Computed values

orthorhombic PbCd4Se5 [Imm2], [001] axis strained by -4.5%, remaining dimensions unchanged
functional: TM
average electron effective mass: 0.65 m_0

tetragonal Cs2GaH4F [P4/mmm]
functional: PBEsol
average electron effective mass: 0.46 m_0

orthorhombic BaMg3O4 [Cmmm]
functional: PBEsol
average electron effective mass: 0.28 m_0

tetragonal Tl2MgBr2Cl2 [I4/mmm]
functional: LDA
average electron effective mass: 0.36 m_0

triclinic C4H4GaI3N2 [P-1]
functional: rVV10
remark: doubtful
average electron effective mass: 5.11 m_0

monoclinic SiO2 [P21/c], biaxially strained by -0.75% in the (100) plane
functional: PBEsol
average electron effective mass: 0.57 m_0
expt.: SiO2 (amorphous): electron mass = 0.5 m_e (film, tunnelling effective mass, thermally grown thin oxide, Fowler-Nordheim tunnelling)

orthorhombic Ba3HfTi2O9 [Amm2], biaxially strained by -0.75% in the (010) plane
functional: r2SCAN
average electron effective mass: 2.40 m_0

Cd2ZnS2Se [P3m1]
functional: r2SCAN
average electron effective mass: 0.14 m_0

AgAlGeO4 [I-4], +1.2% biaxial strain in the (001) plane
functional: PBEsol
average electron effective mass: 0.55 m_0

monoclinic ordered ZrPtSn0.25Ge0.25Si0.5 [Pm], uniaxially strained by +2.4% along [001]
functional: HSE06
remark: doubtful
average electron effective mass: 0.92 m_0

triclinic C10H8N2S [P-1], 3 GPa
functional: rVV10
average electron effective mass: 2.36 m_0

monoclinic KAuCl4 [C2/c]
functional: LDA
remark: doubtful
average electron effective mass: 4.35 m_0

C6H22Br4N2Sn [P-1]
functional: EV93
average electron effective mass: 1.17 m_0

orthorhombic ordered Ba1.5Sr0.5GeO4 [Amm2], applied [100]–[010] shear of +1.5%
functional: r2SCAN
average electron effective mass: 0.43 m_0

C6H4Br2O2S [Pc]
functional: PBEsol+D3(BJ)
average electron effective mass: 1.07 m_0

rhombohedral ordered Hf0.5Ti0.5NiSi [R3m], under biaxial strain of -1.5% in the (0001) plane, other dimensions fixed
functional: TM
average electron effective mass: 0.72 m_0

rhombohedral Ge3AsO4F3 [R3], 2 GPa
functional: PBEsol
average electron effective mass: 1.00 m_0

Sr2SnPtO6 [Fm-3m]
functional: r2SCAN
remark: doubtful: the gap is so narrow that the bands may be inverted
average electron effective mass: 0.30 m_0

rhombohedral Ag4CuCl5 [R3m], biaxially strained by +0.8% in the (0001) plane
functional: PBEsol
remark: doubtful: the gap is so narrow that the bands may be inverted
average electron effective mass: 0.22 m_0

tetragonal AgAuB2S4 [I-4]
functional: PBEsol
average electron effective mass: 0.42 m_0

monoclinic CuAlO2 [C2]
functional: r2SCAN
average electron effective mass: 0.55 m_0

As2SeTe2 [R-3m]
functional: r²SCAN+rVV10
average electron effective mass: 0.10 m_0

tetragonal Sr2CuGaO3S [P4/nmm]
functional: r2SCAN
average electron effective mass: 0.30 m_0

monoclinic ordered AsSe1.5S0.5 [Cm]
functional: r²SCAN+D3(BJ)
remark: doubtful
average electron effective mass: 0.34 m_0